DFT results

the gas-phase reaction Ir(allyl)(C2H4)2 → Ir(C2H4)2 + allyl by r2SCAN-D4//PBE0-D3(BJ) (remark: not checked against measurements) → bond dissociation enthalpy at 298 K 251.9 kJ/mol
the gas-phase reaction GaH2(OiPr) → GaH2 + OiPr by r2SCAN-D4//PBE0-D3(BJ) (remark: not checked against measurements) → bond dissociation enthalpy at 298 K 379.6 kJ/mol
gas-phase reaction Si(SiH3)Cl3 → SiCl3 + SiH3 by ωB97M-V//PBE0-D3(BJ) → bond dissociation enthalpy at 298 K 328.2 kJ/mol, Gibbs energy of reaction at 298 K and 1 bar 279 kJ/mol, Gibbs energy of reaction at 500 K and 1 bar 245 kJ/mol, Gibbs energy of reaction at 700 K and 1 bar 212 kJ/mol
the gas-phase reaction B(NMe2)(OiPr)2 → B(NMe2)(OiPr) + OiPr by r2SCAN-D4//PBE0-D3(BJ) (remark: not checked against measurements) → bond dissociation enthalpy at 298 K 499.6 kJ/mol